Calculated properties

| formula | symmetry | system | theory | remark | result | experiment |
|---|---|---|---|---|---|---|
| rhombohedral Zr₂Mn₃Al | R-3m | - | r2SCAN meta-GGA | - | G-modulus 79 GPa; elastic modulus 182 GPa | - |
| tetragonal LaYCo₂Ru₂ | P-4m2 | - | DFT (PBEsol) | - | G-modulus 22 GPa; elastic modulus 63 GPa | - |
| BaGeSb2 | I-42d | (111) surface | r2SCAN meta-GGA | - | specific surface energy 0.41 J/m2 | - |
| CuPt-type In₀.₅Ga₀.₅P | - | - | r2SCAN meta-GGA | - | magnetization M 0.00 μB/atom | - |
| monoclinic WSbO₅ | P2₁ | - | r2SCAN+rVV10 | - | theoretical minimum direct band gap 1.87 eV | - |
| cubic PaFe₂ | Fd-3m | - | r2SCAN meta-GGA | - | volume per atom 15.5 Å³ per atom | - |
| tetragonal BaFe₂S₄ | P4/nbm | - | r2SCAN meta-GGA | - | volume per atom 24.9 Å³ per atom | - |
| rhombohedral Ba₂TiSiO₆ | R-3m | - | r2SCAN meta-GGA | - | density 5.97 g/cm3; atomisation energy per atom 6.24 eV per atom | - |
| (111) triclinic Ag₂BiIO₆ surface | P-1 | - | r2SCAN+rVV10 | - | specific surface energy 0.68 J/m2 | - |
| trigonal ScW₂Re₂C₄ | P-3m1 | - | r2SCAN meta-GGA | - | E_f -0.24 eV per atom | - |
| CaFeO3 | Pnma | - | r2SCAN+U | - | magnetization M 0.80 μB/atom | - |
| Ta3Fe2Si | Fd-3m | - | r2SCAN meta-GGA | - | highest magnetic moment on any atom 1.99 μB; magnetisation μ0M 0.00 T; unsigned degree of spin polarisation at EF 0.00 %; FM stabilisation energy against the most favourable competing order -72 meV per magnetic atom | - |
| orthorhombic TiW₃ | Immm | - | r2SCAN meta-GGA | - | theoretical VBM–CBM gap 0.00 eV | - |
| tetragonal Ca₄SiO₂ | P4/nmm | - | r2SCAN meta-GGA | - | volume per atom 19.1 Å³ per atom | - |
| (12-32) rhombohedral Th₃BiSb₃ surface | R3c | - | r2SCAN+rVV10 | - | specific surface energy 1.15 J/m2 | - |
| trigonal Pt₃AlO₂ | P-3m1 | - | r2SCAN meta-GGA | the magnetic order is undecided | highest magnetic moment on any atom 0.18 μB; magnetisation μ0M 0.03 T; unsigned degree of spin polarisation at EF 9 %; FM stabilisation energy against the most favourable competing order 0.0 meV per magnetic atom | - |
| monoclinic GeSe₂ | C2/m | no spin | r2SCAN+rVV10 | - | volume per atom 26.6 Å³ per atom | - |
| triclinic K₃Mn₅Al₂TiO₁₆ | P1 | - | r2SCAN+rVV10 | the magnetic order is undecided | highest magnetic moment on any atom 3.14 μB; magnetisation μ0M 0.26 T; FM stabilisation energy against the most favourable competing order -20 meV per magnetic atom | - |
| Zr3MoN5 | P-1 | - | HSE06 hybrid DFT | - | theoretical VBM–CBM gap 0.00 eV | - |
| cubic CoPtBe₂ | Fm-3m | - | r2SCAN meta-GGA | - | highest magnetic moment on any atom 1.00 μB; magnetisation μ0M 0.00 T; unsigned degree of spin polarisation at EF 0.00 %; FM stabilisation energy against the most favourable competing order -45 meV per magnetic atom | - |
| orthorhombic CsFeBP₃O₁₁ | Pnma | - | r2SCAN+U | - | density 3.31 g/cm3; formation energy with respect to competing phases 11 meV per atom | CsFeBP3O11 (phase not stated): density 3.434 g/cm³ (orthorhombic, calculated from X-ray cell) |
| orthorhombic YbBeCl₄ | Pnna | start: r²SCAN | G₀W₀@r2SCAN | - | minimum direct gap from r²SCAN-based G₀W₀ 3.20 eV; difference between the direct and fundamental band gaps (G0W0 from r2SCAN) 0.03 eV | - |
| TiV5O8 | Cm | - | r2SCAN+U | - | density 4.67 g/cm3 | - |
| monoclinic SrLaCrRuO₆ | P2₁ | - | r2SCAN meta-GGA | - | maximum altermagnetic spin splitting 0.09 eV; average altermagnetic (AM) splitting of opposite-spin bands 0.015 eV; energy gain of the most stable altermagnetic configuration over the lowest non-altermagnetic one 25.9 meV per magnetic atom | - |